{"formula": "Cu3Au-type HfRh3", "case": "under biaxial strain of -3.6% in the (001) plane, other dimensions fixed", "xc": "DFT (r2SCAN)", "lowest optical phonon at the zone centre (negative if imaginary) [cm⁻¹]": 148.3}
{"formula": "zirconium telluride (ZrTe2)", "case": "atomically thin sheet", "xc": "CHGNet 0.3.0 (machine-learned potential)", "lowest optical phonon at the zone centre (negative if imaginary) [cm⁻¹]": 69.92}
{"formula": "orthorhombic CdHgSTe", "sg": "No. 25", "xc": "PET-MAD-S 1.6 (machine-learned potential)", "lowest optical phonon at the zone centre (negative if imaginary) [cm⁻¹]": 20.12}
{"formula": "hexagonal manganese cobalt palladium germanide (Mn2CoPdGe2)", "sg": "No. 187", "xc": "MACE-MPA-0 (machine-learned potential)", "lowest optical phonon at the zone centre (negative if imaginary) [cm⁻¹]": -43.57}
{"formula": "PbF2", "sg": "Fm-3m", "xc": "DFT-PBE", "lowest optical phonon at the zone centre (negative if imaginary) [cm⁻¹]": 95.14, "mean electronic relative permittivity": 3.284, "long-wavelength refractive index (mean over directions)": 1.812, "birefringence (extraordinary less ordinary index)": 0.000, "measured": "electronic permittivity = 2.9 (fluorite, approximate value), refractive index = 1.7649 (cubic, single crystal, at 600 nm)"}
{"formula": "hexagonal ordered Mg0.5Zn0.5Se", "sg": "No. 186", "case": "under biaxial strain of +2.4% in the (0001) plane", "xc": "DFT-PBE", "lowest optical phonon at the zone centre (negative if imaginary) [cm⁻¹]": 38.36}
{"formula": "tetragonal Mg2SnPBr3", "sg": "No. 123", "xc": "SevenNet-l3i5 (machine-learned potential)", "lowest optical phonon at the zone centre (negative if imaginary) [cm⁻¹]": 35.00}
{"formula": "GeSi11", "sg": "P3m1", "xc": "SevenNet-l3i5 (machine-learned potential)", "lowest optical phonon at the zone centre (negative if imaginary) [cm⁻¹]": 62.88}
{"formula": "tetragonal TiSi2C3", "sg": "No. 119", "case": "under biaxial strain of -2% in the (001) plane", "xc": "DFT-PBE", "lowest optical phonon at the zone centre (negative if imaginary) [cm⁻¹]": 203.2}
{"formula": "rhombohedral intermetallic Fe2IrNi2", "sg": "No. 166", "xc": "MACE-MPA-0 (machine-learned potential)", "remark": "not the ground state", "lowest optical phonon at the zone centre (negative if imaginary) [cm⁻¹]": 50.91}
{"formula": "rhombohedral intermetallic MgSn", "sg": "No. 166", "xc": "DFT (LDA)", "lowest optical phonon at the zone centre (negative if imaginary) [cm⁻¹]": 121.5}
{"formula": "tetragonal lead zirconium titanium oxide (Pb2ZrTiO6)", "sg": "No. 87", "xc": "DFT-PBE", "lowest optical phonon at the zone centre (negative if imaginary) [cm⁻¹]": -90.76}
{"formula": "cubic HfO2", "xc": "DFT (LDA)", "lowest optical phonon at the zone centre (negative if imaginary) [cm⁻¹]": 261.6}
{"formula": "tetragonal magnesium manganese zinc oxide (Mg2MnZnO4)", "sg": "No. 99", "xc": "DFT-PBEsol", "remark": "not the ground state", "lowest optical phonon at the zone centre (negative if imaginary) [cm⁻¹]": 113.6}
{"formula": "trigonal intermetallic Pt2Au", "sg": "No. 164", "xc": "DFT-PBE", "lowest optical phonon at the zone centre (negative if imaginary) [cm⁻¹]": 54.49}
{"formula": "Ge11Si", "sg": "Cm", "xc": "PET-OMAD-S (machine-learned potential)", "lowest optical phonon at the zone centre (negative if imaginary) [cm⁻¹]": 58.71}
{"formula": "L12 TiPt3", "sg": "No. 221", "xc": "DFT-PBEsol", "lowest optical phonon at the zone centre (negative if imaginary) [cm⁻¹]": 106.6}
{"formula": "NaLaZr2O6", "sg": "Cm", "xc": "SevenNet-0 (machine-learned potential)", "lowest optical phonon at the zone centre (negative if imaginary) [cm⁻¹]": -61.41}
{"formula": "wurtzite GaSb", "sg": "P63mc", "xc": "DFT-PBEsol", "lowest optical phonon at the zone centre (negative if imaginary) [cm⁻¹]": 34.42}
{"formula": "Li2MgSn", "sg": "Fm-3m", "xc": "DFT-PBEsol", "lowest optical phonon at the zone centre (negative if imaginary) [cm⁻¹]": 152.7}
{"formula": "fluorite-type PtAl2", "xc": "MACE-MPA-0 (machine-learned potential)", "lowest optical phonon at the zone centre (negative if imaginary) [cm⁻¹]": 223.8}
{"formula": "rhombohedral bismuth sulfide (Bi2S3)", "sg": "No. 166", "xc": "r²SCAN+rVV10", "lowest optical phonon at the zone centre (negative if imaginary) [cm⁻¹]": 41.29}
{"formula": "PtNiAl3", "sg": "P3m1", "xc": "DFT-PBEsol", "lowest optical phonon at the zone centre (negative if imaginary) [cm⁻¹]": 149.9}
{"formula": "monoclinic indium gallium aluminum oxide (In2GaAlO6)", "sg": "No. 8", "xc": "SevenNet-l3i5+D3(BJ) (machine-learned potential)", "lowest optical phonon at the zone centre (negative if imaginary) [cm⁻¹]": 65.38}